First-principles data

ZnMn2SnO6 (R3)
functional: r2SCAN+U
root mean square atomic displacement (Zn, ∥ c, 298 K): 0.091 Å
rms displacement of Zn perpendicular to c at 298 K: 0.077 Å
root mean square atomic displacement (Mn, ∥ c, 298 K): 0.068 Å
rms displacement of Mn perpendicular to c at 298 K: 0.065 Å
root mean square atomic displacement (Sn, ∥ c, 298 K): 0.067 Å
rms displacement of Sn perpendicular to c at 298 K: 0.059 Å

ScZr2Co3 (P4/mmm)
functional: r2SCAN+SOC
magnetocrystalline anisotropy energy per unit volume: 0.093 MJ/m³
anisotropy energy E_ani: 0.019 meV per magnetic atom
anisotropy field: 0.89 T

C11H5AuCl2F5N (P-1), 197Au Mössbauer spectrum
functional: r2SCAN+rVV10
quadrupole splitting (QS) at the Au site: -2.15 mm/s
Vzz at the Au nucleus: -18.1 ×10²¹ V/m²
asymmetry parameter η of the Au EFG tensor: 0.88

CrFe2Pt (P4/mmm)
functional: r2SCAN
Vzz at the Pt nucleus: -11.0 ×10²¹ V/m²
asymmetry parameter η of the Pt EFG tensor: 0.00

Sc4Co2Rh (R-3m)
functional: r2SCAN+SOC
magnetocrystalline anisotropy energy per unit volume: 0.091 MJ/m³
anisotropy energy E_ani: 0.035 meV per magnetic atom

tetragonal ScVO4 (101) grown on tetragonal BaAu2O4 (112)
functional: r2SCAN+rVV10
interface separation energy: 1.30 J/m2
interface dipole: -0.62 eV

La2AgSi2 (C2/m)
functional: r2SCAN
volume: 24.6 Å3/atom

Ca3V2O3S4 (P63)
functional: r2SCAN+SOC
magnetocrystalline anisotropy energy per unit volume: 0.11 MJ/m³
anisotropy energy E_ani: 0.14 meV per magnetic atom